Calculated properties

Formula & Space group & Case & Theory & Remark & Result \\
\hline
wurtzite aluminium nitride & - & Ge atom occupying an Al lattice site adjacent to a missing N atom (GeAl–VN), net spin 0 μB at charge 0 and 1 μB at charge -1, in a metastable form at charge 0 & HSE06 hybrid DFT & one charge is never the lowest (negative U); such values missed their lab check & ΔE_rel at q = 0, initial geometry q = -1 0.78 eV; Huang-Rhys parameter for charge state 0, from the relaxed geometry of charge state -1 15; accepting-mode phonon energy ħΩ for charge state 0, along the 0/-1 configuration coordinate 45 meV; ΔE_rel at q = -1, initial geometry q = 0 0.77 eV; Huang-Rhys parameter for charge state -1, from the relaxed geometry of charge state 0 14; accepting-mode phonon energy ħΩ for charge state -1, along the 0/-1 configuration coordinate 47 meV \\
rutile titania & P42/mnm, tetragonal & Os atom occupying a Ti lattice site (OsTi), net spin 2 μB at charge +2 and 3 μB at charge +1 & HSE06 hybrid DFT & depends on the cell's size; such values missed their lab check & ΔE_rel at q = +2, initial geometry q = +1 0.80 eV; Huang-Rhys parameter for charge state +2, from the relaxed geometry of charge state +1 16; accepting-mode phonon energy ħΩ for charge state +2, along the +2/+1 configuration coordinate 41 meV; ΔE_rel at q = +1, initial geometry q = +2 0.89 eV; Huang-Rhys parameter for charge state +1, from the relaxed geometry of charge state +2 18; accepting-mode phonon energy ħΩ for charge state +1, along the +2/+1 configuration coordinate 42 meV \\
diamond cubic Si & Fd-3m & Pt on Si's site next to interstitial C, net spin 1 μB at charge +1 and 0 μB at charge 0, in a metastable form at charge 0 & DD-r2SCAN & the same atoms are lower as another defect; a lower electronic state was found; such values missed their lab check & ΔE_rel at q = +1, initial geometry q = 0 0.08 eV; Huang-Rhys parameter for charge state +1, from the relaxed geometry of charge state 0 3.2; accepting-mode phonon energy ħΩ for charge state +1, along the +1/0 configuration coordinate 26 meV; ΔE_rel at q = 0, initial geometry q = +1 0.08 eV; Huang-Rhys parameter for charge state 0, from the relaxed geometry of charge state +1 3.1; accepting-mode phonon energy ħΩ for charge state 0, along the +1/0 configuration coordinate 27 meV \\
monoclinic hafnium dioxide & P21/c, monoclinic & Sc atom occupying a Hf lattice site adjacent to a missing O atom (ScHf–VO), on the O site with 3 Hf neighbours at a mean 2.08 Å, net spin 0 μB at charge +1 and 1 μB at charge 0, in a metastable form at charge 0 & DD-r2SCAN & such values missed their lab check & ΔE_rel at q = +1, initial geometry q = 0 1.33 eV; Huang-Rhys parameter for charge state +1, from the relaxed geometry of charge state 0 40; accepting-mode phonon energy ħΩ for charge state +1, along the +1/0 configuration coordinate 28 meV; ΔE_rel at q = 0, initial geometry q = +1 1.31 eV; Huang-Rhys parameter for charge state 0, from the relaxed geometry of charge state +1 38; accepting-mode phonon energy ħΩ for charge state 0, along the +1/0 configuration coordinate 29 meV \\